Relaxed structures from a DFT study of F on O's site next to W on Hf's site in HfZrO4 (Pc); polar orthorhombic phase, Hf and Zr in alternate (001) planes, on the O site with 2 Hf and 1 Zr at a mean 2.11 Å

They can include metastable forms, forms that only their symmetry keeps from distorting, and reference structures, such as a clean host or a free molecule. Many lattices were held, and may come from another functional. Learned potentials proposed many of the starting structures, and made any amorphous part.

A supercell with the defect (1 F, 23 Hf, 95 O, 1 W and 24 Zr atoms, net moment 3 μB), relaxed in HSE06:
144
Lattice="-5.2731 -10.1022 5.0861 -5.25 5.0511 -10.1482 5.2808 -5.0511 -10.1641" pbc="T T T"
Zr -0.095 -1.143 -17.853
O -1.522 -4.997 -16.599
O -1.397 0.066 -16.488
F -0.638 -2.276 -15.948
Hf -2.421 -6.215 -15.233
Hf -2.516 -1.148 -15.179
W 0.496 -3.9 -14.991
O -3.791 -5.222 -13.963
O -1.132 -4.886 -13.992
O -3.828 -0.171 -13.957
O -1.202 0.184 -13.975
O -4.538 -7.919 -13.434
O -1.908 -7.232 -13.412
O -4.522 -2.857 -13.439
O -1.91 -2.166 -13.441
O 0.681 -2.903 -13.203
Zr -2.767 -8.903 -12.682
Zr -5.395 -6.237 -12.675
Zr -0.143 -6.242 -12.678
Zr -2.742 -3.872 -12.702
Zr -2.777 1.204 -12.673
Zr 2.518 -3.853 -12.64
Zr -0.164 -1.16 -12.648
O -4.05 -10.292 -11.415
O -1.399 -9.913 -11.414
O -4.026 -5.235 -11.404
O 1.241 -5.246 -11.377
O -1.395 -4.868 -11.414
O 3.876 -4.879 -11.408
O -4.036 -0.183 -11.409
O -1.41 0.184 -11.404
O -3.346 -7.913 -10.866
O -5.986 -7.286 -10.886
O -0.717 -7.25 -10.863
O -3.335 -2.855 -10.879
O -5.98 -2.21 -10.891
O -3.343 2.201 -10.88
O 1.949 -2.868 -10.812
O -0.713 -2.178 -10.824
Hf 0.196 -8.923 -10.152
Hf -5.079 1.172 -10.152
Hf -2.425 -11.261 -10.148
Hf -5.077 -8.938 -10.137
Hf -2.441 -6.225 -10.145
Hf 2.818 -6.234 -10.14
Hf -5.064 -3.866 -10.136
Hf 0.201 -3.868 -10.143
Hf -2.453 -1.179 -10.132
O -3.838 -10.306 -8.883
O -1.194 -9.914 -8.89
O -3.819 -5.232 -8.883
O 1.456 -5.229 -8.864
O -6.442 -4.887 -8.889
O -1.186 -4.871 -8.893
O 4.09 -4.852 -8.905
O -3.831 -0.166 -8.881
O -6.454 0.184 -8.912
O -1.19 0.182 -8.888
O -1.935 -12.277 -8.353
O -4.561 -7.935 -8.35
O 0.707 -7.915 -8.361
O -7.176 -2.204 -8.38
O -4.548 2.2 -8.366
O -7.185 -7.228 -8.338
O -1.933 -7.226 -8.339
O 3.372 -7.222 -8.327
O -4.553 -2.862 -8.343
O 0.714 -2.878 -8.323
O -1.927 -2.168 -8.326
Zr -0.153 -11.282 -7.612
Zr -2.786 -8.921 -7.603
Zr 2.484 -8.937 -7.625
Zr -5.409 -6.237 -7.603
Zr -0.152 -6.235 -7.615
Zr -8.035 -3.862 -7.605
Zr -2.791 -3.858 -7.601
Zr 2.489 -3.864 -7.595
Zr -5.429 -1.155 -7.569
Zr -0.144 -1.175 -7.617
Zr -2.795 1.181 -7.603
O -4.045 -10.28 -6.312
O 1.169 -10.259 -6.335
O -1.428 -9.92 -6.331
O -9.301 -5.23 -6.321
O -4.041 -5.236 -6.33
O 1.205 -5.229 -6.316
O -6.671 -4.879 -6.332
O -1.411 -4.866 -6.335
O -4.007 -0.213 -6.316
O -1.39 0.195 -6.334
O -0.728 -12.302 -5.811
O -3.354 -7.902 -5.798
O 1.962 -7.897 -5.799
O -5.985 -7.253 -5.791
O -0.708 -7.248 -5.804
O -3.335 -2.873 -5.772
O 1.928 -2.877 -5.781
O -8.616 -2.843 -5.803
O -5.977 -2.224 -5.786
O -0.71 -2.188 -5.799
O -3.324 2.231 -5.819
Hf 0.197 -13.958 -5.095
Hf -2.445 -11.273 -5.053
Hf -5.081 -8.92 -5.052
Hf 0.184 -8.919 -5.07
Hf -7.704 -6.231 -5.065
Hf -2.449 -6.227 -5.075
Hf -5.078 -3.878 -5.058
Hf 0.163 -3.865 -5.071
Hf -2.428 -1.183 -5.08
O -3.823 -10.278 -3.797
O -1.177 -9.93 -3.81
O -9.097 -5.228 -3.806
O -3.825 -5.246 -3.806
O -6.466 -4.876 -3.806
O -1.196 -4.883 -3.817
O -1.189 0.175 -3.809
O -3.795 -0.26 -3.728
O -1.925 -12.279 -3.253
O -4.559 -7.926 -3.26
O -7.191 -7.233 -3.264
O -1.922 -7.246 -3.284
O 0.703 -2.872 -3.27
O -1.913 -2.195 -3.275
O -4.568 -2.895 -3.247
Zr -2.782 -8.918 -2.513
Zr -5.421 -6.239 -2.523
Zr -0.163 -6.246 -2.528
Zr -2.79 -3.869 -2.533
Zr -0.154 -1.183 -2.528
O -1.407 -9.934 -1.253
O -4.047 -5.233 -1.252
O -1.415 -4.875 -1.268
O -4.039 -10.295 -1.245
O -3.358 -7.911 -0.721
O -5.978 -7.236 -0.701
O -3.35 -2.862 -0.705
O -0.726 -2.194 -0.711
Hf -2.454 -11.28 0.01
Hf -5.089 -8.926 0.016
Hf -2.453 -6.23 0.006
O -3.828 -10.28 1.27
O -3.843 -5.244 1.267
O -4.576 -7.926 1.817
